Calculated properties

Cd<sub>4</sub>ZnS<sub>3</sub>Se<sub>2</sub> (R3m), Al atom occupying a Cd lattice site (Al<sub>Cd</sub>) (site 2 of 4), 8.33% Al doping / PBEsol (remark: doubtful) / total spin moment m<sub>s</sub> of the cell: 0.274 μB / largest atomic spin magnetic moment: 0.009 μB